First-principles data

r²SCAN+rVV10 with HSE06 band edges predicts that Al(111) on a RbLuS2(10-14) substrate (remark: this method failed a lab check: a barrier's change between two metals on one substrate) has an n-SBH of 0.906 eV and a p-SBH of 2.33 eV.
r²SCAN+rVV10 gives hexagonal GaN(10-10) covered by Os(10-11) (remark: this method failed a lab check: work of separation) a work per unit area to separate the interface into two free surfaces of 2.89 J/m^2.
r²SCAN+rVV10 predicts that I4/mcm Nb5Si3(100) on Fm-3m LiCl(100) (remark: this method failed a lab check: work of separation) has a work per unit area to separate the interface into two free surfaces of 0.876 J/m^2.
r²SCAN+rVV10 predicts that Cd1 Ga1 Pr1 in P-62m, no. 189 has an adhesion energy per unit area on Cu(111) calculated with r2SCAN+rVV10 of 2.66 J/m^2 and a Wad/W_coh with Cu(111) (r²SCAN+rVV10) of 0.71.
r²SCAN+rVV10 gives Mo(110) on top of α-cristobalite-structured SiO2(001) an interfacial separation of 1.57 angstrom.
HSE06+SOC predicts that the In0.1875Ga0.8125As0.6875Sb0.3125/AlAsSb (43.75% Sb) heterojunction on a (001) InP substrate has a CBO (AlAs0.5625Sb0.4375 − In0.1875Ga0.8125As0.6875Sb0.3125) of 0.579 eV, a VBO (In0.1875Ga0.8125As0.6875Sb0.3125 − AlAs0.5625Sb0.4375) of 0.405 eV, a calculated energy gap of In0.1875Ga0.8125As0.6875Sb0.3125 of 0.569 eV and a calculated energy gap of AlAs0.5625Sb0.4375 of 1.55 eV.
r2SCAN predicts that a (010)-oriented B6 Ti5 surface in Cmmm, no. 65 has an E_surf of 2.2 J/m^2.
r²SCAN+rVV10 with HSE06 band edges gives a hexagonal MoS2(0001)/rhombohedral Al2O3(0001) junction a VBO (MoS2 − Al2O3) of 1.37 eV and a CBO (MoS2 − Al2O3) of -5.38 eV.
r²SCAN+rVV10 with HSE06 band edges predicts that a NdNbO4(010)/LaNbO4(010) junction (remark: 4f levels left out) has a VBO (NdNbO4 − LaNbO4) of -0.0603 eV and a CBO (NdNbO4 − LaNbO4) of -0.137 eV.
r²SCAN+rVV10 predicts that Fm-3m KBr(100) on P-4m2 InGaSb2(001) [zincblende (100)], fit 2 has a work per unit area to separate the interface into two free surfaces of 0.336 J/m^2, a closest atomic contact across the interface of 3.39 angstrom and an interface dipole Δ of -1.12 eV.
r²SCAN+rVV10 predicts that Fm-3m TiN(100) on Fm-3m Rb2Te(111) (remark: this method failed a lab check: work of separation) has a work per unit area to separate the interface into two free surfaces of 0.299 J/m^2.
r²SCAN+rVV10 with HSE06 band edges predicts that a PbF2(110)/ScF3(110) junction has a VBO (PbF2 − ScF3) of 2.50 eV and a CBO (PbF2 − ScF3) of -0.865 eV.
r2SCAN predicts that Cu1 Nb2 Si2 in Immm, no. 71 has a ΔHf of -0.6 eV per atom.
r²SCAN with HSE06 band edges gives a film of Ru on Ga2AsSb(110) (remark: this method failed a lab check: a barrier's change between two contacts on one III–V crystal; this method failed a lab check: a barrier's change between two nitrides or other such compounds on Si or Ge) an n-SBH of -0.0449 eV and a p-SBH of 0.457 eV.
r2SCAN gives In1 Pt5 Te2 in I4/mmm, no. 139 a ΔHf of -0.4 eV per atom.
r²SCAN+rVV10 with HSE06 band edges predicts that a BaZrO3(100)/PbBrF(001) junction has a VBO (BaZrO3 − PbBrF) of 1.69 eV and a CBO (BaZrO3 − PbBrF) of 3.10 eV.
r²SCAN+rVV10 with HSE06 band edges gives I41/a CaMoO4(001) on Pna21 ZnGeN2(010) a VBO (CaMoO4 − ZnGeN2) of -1.77 eV and a CBO (CaMoO4 − ZnGeN2) of -0.218 eV.
r2SCAN gives cubic diamond (carbon) a magnetic moment per atom of 0.0 μ_B/atom.
r2SCAN predicts that a (001)-oriented F1 N3 Ta2 surface in C2/m, no. 12 has an ionisation energy of 7.9 eV.
r²SCAN with HSE06 band edges predicts that a film of W on AlAs(110) (remark: this method failed a lab check: a barrier's change between two contacts on one III–V crystal; this method failed a lab check: a barrier's change between two nitrides or other such compounds on Si or Ge) has an n-SBH of 0.576 eV and a p-SBH of 1.42 eV.
r²SCAN+rVV10 with HSE06 band edges gives Co2FeAl(110) on a MgAl2O4(110) substrate (remark: this method failed a lab check: a barrier's change between two metals on one substrate) an n-SBH of 3.34 eV and a p-SBH of 3.93 eV.
r2SCAN gives Sc5Co2Bi in P4/mmm a V/N of 20 Å3/atom.
r2SCAN gives Be2 Co1 Ho1 Ni2 in Cmmm, no. 65 a shear modulus μ of 81 GPa and a Young's modulus (Y) of 204 GPa.
r²SCAN+rVV10 with HSE06 band edges predicts that Fm-3m NaCl(110) on P31c Si3N4(10-10) has a VBO (NaCl − Si3N4) of -1.60 eV and a CBO (NaCl − Si3N4) of -1.05 eV.